[MS0] Nb₃Se₄ (0001) in P6₃/m, 3.4 Å thick film: electron work function = 4.5 eV
[r2SCAN+D3(BJ)] HfTaS₂Se₂ in P2/m, two-dimensional crystal, 1-layer (remark: doubtful): electron work function = 5.0 eV
[DFT (r2SCAN)] Zr₄RuRh (101) in P4/mmm, 15.6 Å thick film: electron work function = 3.0 eV
[DFT (r2SCAN)] Sc₃Hf₄Zr₄ (110) in Immm, 7.7 Å thick film: electron work function = 4.2 eV
[DFT (PBEsol)] GaAl₅ (101̄0) in P3̄m1, 9.9 Å thick film: electron work function = 4.2 eV
[DFT (LDA)] CdS (110) in P4₂/mnm, 12.5 Å thick film: electron work function = 5.1 eV; vs observed: CdS (P63mc): work function 4.7 eV
[DFT (r2SCAN)] Hf₂PdCu₂ (100) in P4/mbm, 13.6 Å thick film: electron work function = 3.8 eV
[hybrid DFT (HSE06)] BaNi₂Si (112̄0) in P6₃/mmc, 10.0 Å thick film: electron work function = 2.7 eV